Calculated properties

At the ωB97M-V/C-PCM//B3LYP-D4 level, Si–O bond cleavage in the silicon oxynitride cluster model Si(OSiH₃)₂(NH₂)-OSiH₃ by F⁻ in aqueous solution (3 additional explicit H₂O, etchant at 1 mol L⁻¹, associative reaction path) (remark: this method missed its lab check) shows a Gibbs free energy of association of the separated reactants into the reactant complex at 25 °C of 46.0 kJ/mol, a Gibbs free energy of the intermediate (adduct) relative to the separated reactants at 25 °C of 21.7 kJ/mol, a Gibbs free energy change ΔG on going from the separated reactants to the second TS (Si–O scission) at 25 °C of 73.9 kJ/mol and a Gibbs free energy of the product complex relative to the separated reactants at 25 °C of 9.9 kJ/mol. At the ωB97M-V/C-PCM//B3LYP-D4 level, the aqueous cleavage of the As-O bond of As(OH)2-OAs(OH)2 (a cluster model of the native oxide of a III-V compound of As) by HCl (direct reaction with 1 M pre-associated etchant without forming an adduct, 3 extra explicit solvent waters) (remark: this method missed its lab check) shows a Gibbs free energy of association of the separated reactants into the reactant complex at 25 °C of 25.1 kJ/mol, a transition-state free energy relative to infinitely separated reactants at 25 °C (As–Cl bond forms as As–O bond breaks, with H transfer) of 49.1 kJ/mol and a Gibbs free energy of the product complex relative to the separated reactants at 25 °C of 6.3 kJ/mol. At the PBE0-D3(BJ)/SMD//B3LYP-D4 level, Ge-H oxidation of GeH(GeH₃)₂-H (Ge cluster model) by HOCl(aq) (single-step oxidation in 1 M etchant, 3 extra water molecules treated explicitly) (remark: this method missed its lab check) shows a Gibbs free energy of association of the separated reactants into the reactant complex at 25 °C of 26.6 kJ/mol, a Gibbs energy of the transition state relative to the separated reactants (Ge-O forms, H-O forms, Ge-H breaks and O-Cl breaks, 25 °C) of 93.3 kJ/mol and a Gibbs free energy of the product complex relative to the separated reactants at 25 °C of -300.6 kJ/mol. At the LC-ωPBE-D3(BJ)/SMD//B3LYP-D4 level, aqueous-phase Si–N bond cleavage by H2O, aided by ethylenediamine, in the SiN_x model cluster Si(OH)₃-NHSiH₃ (3 additional explicit H₂O, etchant at 1 mol L⁻¹, associative reaction path) (remark: this method missed its lab check) shows a Gibbs free energy of association of the separated reactants into the reactant complex at 25 °C of 1.1 kJ/mol, a ΔG‡(TS1) vs. separated reactants (Si–O formation + H transfer, 25 °C) of 52.9 kJ/mol, a Gibbs free energy of the first intermediate (adduct) relative to the separated reactants at 25 °C of 33.0 kJ/mol, a relative free energy of the second transition structure (H transfer) at 25 °C, with the sum of the isolated reactants set to zero of 62.8 kJ/mol, a ΔG of the second intermediate vs. separated reactants (adduct, 25 °C) of 25.1 kJ/mol and a ΔG(TS3, Si–N cleavage) vs. separated reactants at 25 °C of 30.6 kJ/mol. According to PBE0-D3(BJ)/SMD//B3LYP-D4, the reaction of HF₂⁻ with Ge(GeH₃)F₂-H (a germanium cluster model) in water that breaks the Ge–H bond (3 additional explicit H₂O, etchant at 1 mol L⁻¹, associative reaction path) (remark: this method missed its lab check) has a Gibbs free energy of association of the separated reactants into the reactant complex at 25 °C of 28.9 kJ/mol, a Gibbs free energy of the first intermediate (adduct) relative to the separated reactants at 25 °C of 15.5 kJ/mol, a ΔG of the second intermediate vs. separated reactants (adduct, 25 °C) of 66.4 kJ/mol, a Gibbs energy of the third transition state relative to the separated reactants (Ge-H breaks and H transfer, 25 °C) of 106.1 kJ/mol and a Gibbs free energy of the product complex relative to the separated reactants at 25 °C of -12.6 kJ/mol. At the ωB97M-V/SMD//B3LYP-D4 level, hydrolytic cleavage of the titanium–oxygen bond of the TiO₂ model compound TiF₃-OTi(OH)₃ by H2O in an aqueous medium (neat H₂O, hydrolytic route, 3 added explicit H₂O) (remark: this method missed its lab check; includes the metal's uptake of water; the metal may hold too few waters; forms with a further bridge, which can be much lower, were left out) shows a Gibbs free energy of association of the separated reactants into the reactant complex at 25 °C of -42.5 kJ/mol, a Gibbs free energy of activation for Ti–O bond cleavage at 25 °C relative to the separated reactants of 15.6 kJ/mol and a Gibbs free energy of the product complex relative to the separated reactants at 25 °C of 5.5 kJ/mol. According to ωB97M-V/SMD//B3LYP-D4, the aqueous cleavage of the Si-O bond of Si(OH)2-O in the ring Si(OH)2O(SiH2O)3 (a cluster model of SiO2) by acid hydrolysis with H3O⁺ (3 additional explicit H₂O, etchant at 1 mol L⁻¹, associative reaction path) (remark: this method missed its lab check; probably too high, as the hydronium must stay beside the bond) has a Gibbs free energy of association of the separated reactants into the reactant complex at 25 °C of 41.1 kJ/mol, a Gibbs free energy of the first intermediate (adduct) relative to the separated reactants at 25 °C of 84.3 kJ/mol, a ΔG of the second intermediate vs. separated reactants (adduct, 25 °C) of 87.2 kJ/mol, a free energy of the third transition state (Si-O bond breaking with hydrogen transfer) with respect to the isolated reactants at 25 °C of 88.9 kJ/mol and a Gibbs free energy of the product complex relative to the separated reactants at 25 °C of 57.3 kJ/mol. At the ωB97M-V/SMD//B3LYP-D4 level, the aqueous cleavage of the Si-Si bond of SiH(OH)-SiH2 in the ring SiH(OH)(SiH2)4 (a cluster model of amorphous silicon) by HF2⁻ (3 additional explicit H₂O, etchant at 1 mol L⁻¹, associative reaction path) (remark: this method missed its lab check) shows a Gibbs free energy of association of the separated reactants into the reactant complex at 25 °C of 21.0 kJ/mol, a ΔG‡(TS1) vs. separated reactants (Si–F formation, 25 °C) of 44.7 kJ/mol, a Gibbs free energy of the first intermediate (adduct) relative to the separated reactants at 25 °C of 26.9 kJ/mol, a Gibbs free energy of TS2 (Si–Si bond cleavage) relative to the separated reactants at 25 °C of 47.7 kJ/mol, a Gibbs free energy of the second intermediate (bond cleaved, new group on the central atom) relative to the separated reactants at 25 °C of 29.8 kJ/mol and a ΔG(separated reactants → TS3) at 25 °C with 2 H transfers in TS3 of 42.8 kJ/mol.